Calculated properties

Compound; Symmetry; Case; Theory; Remark; Result
Si; -; carbon at a substitutional site next to nitrogen at a substitutional site, charge 0, spin 1/2, about C3v symmetry, nucleus: Si with 4 Si at 2.35 to 2.36 Å, 4.03 Å from the atom with the most spin, mean of 3 alike; PBEsol on HSE06 geometries; "sensitive to the k-mesh; the isotropic part lacks core polarization"; "isotropic HFCC of ²⁹Si 1.98 MHz; axial component b of the ²⁹Si hyperfine tensor (A∥ = a + 2b) -0.87 MHz"
surface reaction SiCl2I2(ads) → SiClI2(ads) + Cl(ads) on C49-TiSi2(021) with Si termination (lattice parameters a < c < b); -; -; harmonic transition-state theory on rev-vdW-DF2; "this method missed its lab check on barriers; a lower path, on which other bonds change too, may exist"; "log10 kf(200 °C) in s⁻¹ 6.9; log10 kf(300 °C) in s⁻¹ 7.8; log10 kf(400 °C) in s⁻¹ 8.5; log10 of the reaction probability per incident gas molecule at 300 °C -4.0"
amorphous InGaZnO4; -; "Zn atom (neighbours O at 1.95, 2.00, 2.11, 2.16 and 2.17 Å; nearest metal In at 3.16 Å; 4.5 Å from the defect) at interstitial H (charge 0; as H on metal; nearest metals Zn at 1.8 Å, Zn at 2.4 Å, Ga at 2.4 Å, In at 2.5 Å and In at 2.9 Å)"; r²SCAN; "a learned potential made the glass; this form is never the stable one in HSE06"; "s-like net spin within the atom's PAW radius -0.001 electrons; l = 1 projected spin population in the atom's PAW augmentation sphere 0.001 electrons; l = 2 spin population in the atom's PAW augmentation sphere 0.008 electrons"
amorphous SiO2 with 4.1 OH per nm²; -; "reaction [C6H4N3]* + Hf(NMe2)4 → NMe2* + [C6H4N3]Hf(NMe2)3 (Hf(NMe2)4 = tetrakis(dimethylamido)hafnium) at a full inhibitor layer of benzotriazole (bound by benzotriazole + OH* → C6H4N3* + H2O; 2.1 per nm²), less one molecule per cell,, 1.45 nm² cell, gas at 10 Pa"; transition-state theory on rev-vdW-DF2//r²SCAN+rVV10; "not checked against measurements; an unconfirmed saddle; one patch of a glass that a learned potential made; the reference layer relaxed to a lower form; the slab has a lower form; with estimated vibrations"; "log₁₀ of the net reaction rate per surface site (s⁻¹) at 150 °C, side reactions ignored 0.4; log₁₀ of the net reaction rate per surface site (s⁻¹) at 250 °C, side reactions ignored -0.4; log₁₀ of the net reaction rate per surface site (s⁻¹) at 350 °C, side reactions ignored -0.9"
reaction RuH2(PF3)4(g) + 4 N2O(g) → Ru(s) + 4 POF3(g) + H2(g) + 4 N2(g); -; -; optB88-vdW//rev-vdW-DF2; this method missed its lab check, putting depositions too far uphill; "electronic reaction energy ΔEr -10.40 eV; ΔrG at 200 °C, pi = 1 bar for every gas -13.22 eV; ΔrG at 300 °C, pi = 1 bar for every gas -13.75 eV; ΔrG at 400 °C, pi = 1 bar for every gas -14.28 eV"
Si-Ge bond breaking by HF2⁻(aq) in SiGe modeled as a SiF3-GeH3 cluster; -; 3 further explicit waters, etchant at 1 mol/L, associative path; PBE0-D3(BJ)/SMD//B3LYP-D4; this method missed its lab check; "free energy of the third intermediate, with the bond cleaved and a new group attached to the centre, with respect to the isolated reactants at 25 °C 4.6 kJ mol⁻¹; Gibbs free energy change at 25 °C from the separated reactants to transition state 4 (in which 2 H transfers occur) 6.2 kJ mol⁻¹"
Kr + Tc system (two neutral atoms in free space); -; lowest electronic state found, relative to the separate atoms; scalar-relativistic LDA; not checked against measurements; "potential energy of interaction with the atoms 0.7 Å apart 745.6 eV; potential energy of interaction with the atoms 0.8 Å apart 466.0 eV; potential energy of interaction with the atoms 0.9 Å apart 296.2 eV; potential energy of interaction with the atoms 1 Å apart 188.6 eV; potential energy of interaction with the atoms 1.1 Å apart 120.7 eV; potential energy of interaction with the atoms 1.2 Å apart 78.04 eV"
clean W(110); -; bis(acetylacetonato)dioxomolybdenum adsorbed, 1.48 nm² cell; RPBE//r²SCAN+rVV10; "not checked against measurements; the adsorbed molecule has a nearly broken bond"; energy change on adsorption of the intact molecule (negative if bound) -2.19 eV
near-interfacial O_i defect in an a-Al2O3/a-InGaZnO4 stack; -; 0.5 Å into the amorphous InGaZnO4 from interface 1, bonded to 1 O at charge +2, bonded to 2 Ga + 1 Zn at charge -2; HSE06; "one site in one model; a metastable level; the glass itself may hold the carrier; includes a wider rearrangement of the stack; the defect moves or rebonds away from this site; this method missed its lab check"; "Et − Ev (0/-1), a-InGaZnO4 1.96 eV; Ec − E(0/-1), amorphous InGaZnO4 0.66 eV; Et − Ev (0/-1), a-Al2O3 1.57 eV; Ec − E(0/-1), amorphous Al2O3 3.87 eV"
thermal ALD of Mo on Mo(110) from MoOCl3, then (CH3)2NNH2; -; doses: 10 Pa for 2 s then 100 Pa for 10 s, with 5 s purges; a mean-field microkinetic model on rev-vdW-DF2 (worse than guessing on published processes); "this model missed its lab check; saturation is unsure, as dense layers rebuild the surface; by-products leave only because the model's crowding weakens their binding; unlimited, CVD-like growth from an endless supply of gas; not yet steady"; net Mo loading per cycle at T = 400 °C 0.18 atoms/nm²
cubic BP; -; ruthenium-for-boron substitution; r²SCAN; -; "Bader charge on Ru for defect charge state q = +1 -0.08 e; Bader charge on Ru for defect charge state q = 0 -0.14 e; Bader charge on Ru for defect charge state q = -1 -0.19 e"
Be4B; P4/nmm; r2SCAN structure; r²SCAN + Boltzmann transport with a constant mean free path; "this method missed its lab check; so anisotropic that a polycrystal's value can lie far from the mean"; "ordinary Hall coefficient R0 at 295 K in a weak field parallel to a (negative for electron-like carriers) 1.33 ×10⁻¹⁰ m³/C; normal Hall coefficient at 295 K in a weak magnetic field parallel to c (negative for n-type conduction) -0.571 ×10⁻¹⁰ m³/C; direction-averaged ordinary low-field Hall coefficient RH at 295 K (negative for electrons) 0.700 ×10⁻¹⁰ m³/C"
gas-phase reaction between Pt(CH3)2(CO)2 and atomic H yielding Pt(CH2)(CH3)(CO)2 and H2 by abstraction; -; -; ωB97M-V//ωB97X-D3(BJ); this method missed its lab check on transition metals' reaction enthalpies; "ΔrH(298 K) -22.4 kJ mol⁻¹; reaction Gibbs energy ΔrG at 100 °C and 1 bar -28.4 kJ mol⁻¹; reaction Gibbs energy ΔrG at 200 °C and 1 bar -30.5 kJ mol⁻¹; reaction Gibbs energy ΔrG at 300 °C and 1 bar -32.8 kJ mol⁻¹; reaction Gibbs energy ΔrG at 400 °C and 1 bar -35.2 kJ mol⁻¹"
monoclinic HfO2(010) slab contacted on both sides by TiN(001); -; "Hf atom (bonded to 5 O at 1.95 to 2.41 Å and 1 N at 2.19 Å; 3.2 Å from the defect's centre; 2.3 Å into the monoclinic HfO2(010) from the electrode's outer plane) at an O vacancy (4.2 Å into the monoclinic HfO2(010) from the electrode's outer plane) in a stack"; PBEsol ΔSCF on r²SCAN geometries; "atoms' shifts narrowly missed their lab check; one small model of the interface; the stack has a lower, rebuilt form; atoms move off their sites; without the defect, a final state screened by an electron from the metal, up to 1 eV under the poorly screened one; a final state screened by an electron from the metal, up to 1 eV under the poorly screened one; the frozen core made Hf's shifts 21% too large in test molecules"; "Hf 4f CLS vs. the same atom with the defect absent -0.13 eV; Hf 4f initial-state shift referenced to the same atom without the defect 0.21 eV; screening part of the defect-induced Hf 4f core-level shift (same atom, with vs. without the defect) -0.34 eV"
Pbcn HfO2 (001) slab in vacuum (4 cation layers); -; indexed on a 4.9 × 5.7 × 5.2 Å cell, bare; r²SCAN+rVV10; not checked against measurements; "surface stress fxx (x along the 4.90 Å cell edge, tensile > 0) 1.08 N/m; surface stress τ transverse to the 4.90 Å unit-cell edge (τ > 0 tensile) -1.20 N/m; shear surface stress along the 4.90 Å cell edge (absolute value) 0.01 N/m"
bare Cu(111); -; reaction Hf(OtBu)4 → Hf(OtBu)3* + OtBu* (Hf(OtBu)4 = tetrakis(tert-butoxo)hafnium), 1.48 nm² cell; rev-vdW-DF2//r²SCAN+rVV10; "r2SCAN+rVV10 missed its lab check on barriers; crowded by its periodic images"; "activation energy from the adsorbed state 0.52 eV; transition-state level, with the zero of energy at the separated reactants -0.35 eV"